Computed values

| Crystal | Symmetry | Case | Functional | γ<sub>surf</sub> [J m⁻²] |
|---|---|---|---|---|
| (100)-oriented Fe<sub>4</sub>CoPt<sub>3</sub> surface | I4/mmm | thickness t = 7.5 Å | PBEsol | 2.56 |
| (100)-oriented BaBF<sub>5</sub> surface | Pmn2<sub>1</sub> | thickness t = 9.9 Å | HSE06 | 0.29 |